Formula; System; Functional; Remark; Zn 2p3/2 binding energy shift relative to the substrate peak [eV]
(0001) face of wurtzite-structure ZnO after hydroxylation, carrying 5.6 OH bridges per nm²; "surface Zn atom (bonded to 3 O, and to N of the adsorbate; 1.2 Å below the adsorbate-free surface's top heavy atom) beside the adsorbed product of the step O-SnMe(NMe2)2* + H2O → O-SnMe(NMe2)(OH)* + HNMe2 (earlier: SnMe(NMe2)3 binds at O-H and loses NMe2 as HNMe2), adsorption density 0.92 nm⁻²"; HSE06 ΔSCF on r²SCAN+rVV10 geometries; "its lab check passed, but had no case like this; the slab has an unscreened polarization field; the slab's own field lowers the top's lines by roughly 0.2 eV against the substrate's; the product may have lower forms"; 0.29